Calculated properties

[r2SCAN] diamond cubic Si, sodium interstitial defect adjacent to substitutional boron, charge 0, C3v symmetry, local vibrational mode: the highest of 2: isotope shift of the harmonic wavenumber (¹⁰B in place of ¹¹B at the defect's B) = 28.6 cm-1, isotope shift of the harmonic wavenumber (³⁰Si in place of ²⁸Si at a Si 2.07 Å from the defect's B) = -2.2 cm-1
[r²SCAN+rVV10 + harmonic transition-state theory on rescaled r²SCAN geometries and vibrations] Pt in No. 225, diffusion of interstitial fluorine (remark: not checked against measurements; run without spin, though r2SCAN would give the crystal moments; most of the impurity would be trapped at vacancies, so a measured diffusivity would be lower): log10 of the diffusivity in m²/s (100 °C) = -15.9, log10 of the diffusivity in m²/s (400 °C) = -11.6, log10 of the diffusivity in m²/s (800 °C) = -9.6, activation energy of diffusion (Arrhenius slope at 400 °C) = 0.71 eV, log10 of the diffusion prefactor D0 in m²/s (400 °C) = -6.3
[r2SCAN] InGaZnO₄ (amorphous, quench rate = 3 K/ps), O atom (bonded to 1 In and 3 Ga; 2.95 Å from the defect) at interstitial H (charge -1; as H on metal; nearest metals Ga at 1.6 Å, In at 2.1 Å, Zn at 2.6 Å, Zn at 3.2 Å and Zn at 3.3 Å) (remark: such values missed their lab check; a learned potential made the glass; usually not the lowest form at this charge; includes a lasting rearrangement of the glass): quadrupole coupling C_Q of ¹⁷O = -3.46 MHz, field-gradient asymmetry η = 0.55
[PBEsol ΔSCF on r²SCAN+rVV10 geometries] Ru(0001) with one hcp-bound O atom per four top-layer Ru atoms (2×2 periodicity), surface Ru atom (bonded to H, O and 9 Ru; 1.1 Å below the adsorbate-free surface's top heavy atom; one of 2 alike) beside adsorbed atomic H, 0.99 nm⁻² coverage: core-level Ru 3d5/2 binding energy (from the Fermi level, calibrated to one measured line) = 280.05 eV, core-level Ru 3d5/2 binding-energy shift (relative to the substrate's own line) = 0.06 eV
[PBEsol] OH-terminated α-cristobalite SiO₂(101) with 4.9 single Si-OH groups per nm², band of the antisymmetric Si-Cl stretch of Cl bonded to Si (2 modes per cell) at the reacting site after the step O-H* + Si(nPr)Cl3 → O-SiCl3* + C3H8, cell area 1.6 nm² (remark: not checked against measurements; the product may have lower forms): infrared intensity (per cell, field normal to the surface) = 2.2 km/mol
[r2SCAN] interstitial fluorine in amorphous indium gallium zinc oxide (In:Ga:Zn = 1:3:2), charge -1, as a fluoride ion, with F bonded to Zn at 2.07 Å, Ga at 2.09 Å, Zn at 2.24 Å (remark: a learned potential made the glass): highest harmonic wavenumber of the defect's atoms, with the host held = 331 cm-1, Bader charge of that F = -0.81 e
[r²SCAN on HSE06 geometries] ZrHfO₄ in No. 7, lanthanum on the hafnium site, polar orthorhombic phase, Hf and Zr in alternate (001) planes, charge +2, spin 3/2, about C1 symmetry, nucleus: O with 2 Zr at 2.09 to 2.12 Å, 1 O at 2.25 Å and 1 La at 2.43 Å, 4.38 Å from the atom with the most spin (remark: a lower, rearranged state exists; the defect's images may have set the spin's place; in a test radical the isotropic part was over 25% off the all-electron value): isotropic ¹⁷O hyperfine coupling a = -24.9 MHz, axial ¹⁷O hyperfine coupling b (A∥ = a + 2b) = -21.7 MHz
[r²SCAN+rVV10] AlMe2Cl adsorbed on hydroxylated rutile SnO2(110), with 4.7 terminal OH and 4.7 bridging OH per nm², coverage 0.78 × 10¹⁴ cm⁻², molecular state (remark: at best metastable, as a reacted form is lower in r2SCAN+rVV10; a bond of the surface opens): net Bader charge on the adsorbate = 0.09 e, vacuum level shift on adsorption = 0.47 eV
[r2SCAN] amorphous In-Ga-Zn oxide (In:Ga:Zn = 4:1:1), O atom (bonded to 3 In; 3.09 Å from the defect) at an O vacancy holding one H (charge +1; as H on metal; the missing O was bonded to 3 In and 1 Zn; nearest metals Zn at 1.9 Å, In at 2.1 Å, In at 2.2 Å, In at 2.4 Å and In at 3.6 Å) (remark: not checked against measurements; a learned potential made the glass; without the cell's charged background, about 0.2 eV higher per unit of positive charge; with the core hole its sign may differ): initial-state O 1s binding-energy shift (relative to its element's mean in the defect-free film) = -0.28 eV, initial-state O 1s binding-energy shift (relative to the same atom without the defect) = 0.13 eV
[r2SCAN] m-HfO₂, iridium on the hafnium site (remark: the spin is unsure): unpaired electrons (charge +3) = 2, unpaired electrons (charge 0) = 1, unpaired electrons (charge -1) = 0.0, unpaired electrons (charge -3) = 0.0, local moment on the Ir atom (charge +3, in its PAW sphere) = 0.88 μB, local moment on the Ir atom (charge 0, in its PAW sphere) = 0.72 μB
[transition-state theory on ωB97M-V//r²SCAN+rVV10] amorphous Si₃N₄ film surface with NH₂ and NH site densities of 4.3 and 4.3 nm⁻², respectively, reaction N-H* + HfCl4 → N-HfCl3* + HCl at a full inhibitor layer of pivalic acid (bound by tBuCOOH + NH2* → C5H9O2* + NH3; 3.4 per nm²), less one molecule per cell,, 1.16 nm² supercell, gas pressure 10 Pa (remark: not checked against measurements; from a constrained structure, not a true saddle; its edge-sharing tetrahedra may be unusually reactive; one patch of a glass that a learned potential made; the slab has a lower form; the true top may be higher; with estimated vibrations): Arrhenius activation energy of the reaction from the adsorbed state (250 °C) = 2.02 eV, log10 of the rate constant of the reaction from the adsorbed state in s⁻¹ (250 °C) = -6.3, log10 of the reaction probability per collision (250 °C) = -8.6
[RPBE ΔSCF on r²SCAN+rVV10 geometries] gaseous trimethoxy(propyl)silane (Si(nPr)(OMe)3), C atom (bonded to 2 H and 2 C), in the isolated-molecule limit: core-level C 1s binding energy (from the vacuum level, calibrated to one measured line) = 290.52 eV, core-level C 1s binding-energy shift (relative to C bonded to 4 H in gaseous CH4) = -0.32 eV